{"formula": "BeSiAsP", "sg": "I212121, #24", "case": "at 300 kelvin", "xc": "r2SCAN", "wavenumber below which vibrational modes carry 50% of the heat current [1/cm]": 80, "wavenumber below which vibrational modes carry 90% of the heat current [1/cm]": 175}
{"formula": "KLiYF5", "sg": "P21/c, #14", "case": "at 300 kelvin", "xc": "r2SCAN", "wavenumber below which vibrational modes carry 50% of the heat current [1/cm]": 49, "wavenumber below which vibrational modes carry 90% of the heat current [1/cm]": 169}
{"formula": "Li2O", "sg": "P42/mnm, #136", "case": "at 300 kelvin", "xc": "r2SCAN", "wavenumber below which vibrational modes carry 50% of the heat current [1/cm]": 179, "wavenumber below which vibrational modes carry 90% of the heat current [1/cm]": 365}
{"formula": "LaY7O12", "sg": "I212121, #24", "case": "at 600 kelvin", "xc": "r2SCAN", "wavenumber below which vibrational modes carry 50% of the heat current [1/cm]": 51, "wavenumber below which vibrational modes carry 90% of the heat current [1/cm]": 124}
{"formula": "MgZn2S3", "sg": "Cmc21, #36", "case": "at 300 kelvin", "xc": "r2SCAN", "wavenumber below which vibrational modes carry 50% of the heat current [1/cm]": 45, "wavenumber below which vibrational modes carry 90% of the heat current [1/cm]": 101}
{"formula": "double perovskite La2ZnPtO6", "case": "at 300 kelvin", "xc": "r2SCAN", "wavenumber below which vibrational modes carry 50% of the heat current [1/cm]": 53, "wavenumber below which vibrational modes carry 90% of the heat current [1/cm]": 151}
{"formula": "BaCa2F6", "sg": "C2/m", "case": "at 300 K", "xc": "r2SCAN", "wavenumber below which vibrational modes carry 50% of the heat current [1/cm]": 40, "wavenumber below which vibrational modes carry 90% of the heat current [1/cm]": 232}
{"formula": "Mo2Se3S", "sg": "P3m1, #156", "case": "at 600 kelvin", "xc": "r2SCAN+rVV10", "wavenumber below which vibrational modes carry 50% of the heat current [1/cm]": 78, "wavenumber below which vibrational modes carry 90% of the heat current [1/cm]": 139}
{"formula": "BaSiP2", "sg": "C2/c, #15", "case": "at 300 kelvin", "xc": "r2SCAN+rVV10", "wavenumber below which vibrational modes carry 50% of the heat current [1/cm]": 39, "wavenumber below which vibrational modes carry 90% of the heat current [1/cm]": 348}
{"formula": "Co2TeO6", "sg": "P42/mnm, #136", "case": "at 600 kelvin", "xc": "r2SCAN+U", "wavenumber below which vibrational modes carry 50% of the heat current [1/cm]": 122, "wavenumber below which vibrational modes carry 90% of the heat current [1/cm]": 274}
{"formula": "MgZn2TeO6", "sg": "C2/c, #15", "case": "at 300 kelvin", "xc": "r2SCAN", "wavenumber below which vibrational modes carry 50% of the heat current [1/cm]": 57, "wavenumber below which vibrational modes carry 90% of the heat current [1/cm]": 117}
{"formula": "LaSeF", "sg": "P63/mmc, #194", "case": "at 300 kelvin", "xc": "r2SCAN", "wavenumber below which vibrational modes carry 50% of the heat current [1/cm]": 78, "wavenumber below which vibrational modes carry 90% of the heat current [1/cm]": 128}
{"formula": "famatinite-type Cu3AsSe4", "case": "at 300 kelvin", "xc": "r2SCAN", "wavenumber below which vibrational modes carry 50% of the heat current [1/cm]": 35, "wavenumber below which vibrational modes carry 90% of the heat current [1/cm]": 87}
{"formula": "Sr3CaMnO6", "sg": "R-3c", "case": "at 600 K", "xc": "r2SCAN+U", "wavenumber below which vibrational modes carry 50% of the heat current [1/cm]": 75, "wavenumber below which vibrational modes carry 90% of the heat current [1/cm]": 246}
{"formula": "Mn2VSe4", "sg": "C2/m, #12", "case": "at 600 kelvin", "xc": "r2SCAN", "wavenumber below which vibrational modes carry 50% of the heat current [1/cm]": 52, "wavenumber below which vibrational modes carry 90% of the heat current [1/cm]": 133}
{"formula": "Nd3TaO7", "sg": "C2221, #20", "case": "at 300 kelvin", "xc": "r2SCAN", "wavenumber below which vibrational modes carry 50% of the heat current [1/cm]": 51, "wavenumber below which vibrational modes carry 90% of the heat current [1/cm]": 166}